Within PET-MAD-S 1.6 (machine-learned potential), TiNbSi<sub>4</sub> (Amm2, orthorhombic) is found to have a lowest optical phonon at the zone centre (negative if imaginary) of 155.3 cm⁻¹.